Calculated properties

NaLiNb2S4 (space group P-3m1) by r2SCAN -> second-order elastic constant C13 36.72 GPa, second-order elastic constant C33 145.0 GPa, second-order elastic constant C44 48.37 GPa, isotropic Poisson ratio (VRH) 0.223, polycrystalline longitudinal sound velocity 6.212 km/s, speed of sound (shear waves, polycrystal) 3.710 km/s
HfCd (space group P4/nmm) by PBEsol -> second-order elastic constant C13 77.32 GPa, second-order elastic constant C33 114.8 GPa, second-order elastic constant C44 58.49 GPa, isotropic Poisson ratio (VRH) 0.312, polycrystalline longitudinal sound velocity 3.550 km/s, speed of sound (shear waves, polycrystal) 1.854 km/s